Simulation summary

crystal, space group, theory, average volume per atom [Å³ per atom]
Mg2Mn2S3Te, R3m, MACE-MPA-0+D3(BJ) (machine-learned potential), 24.1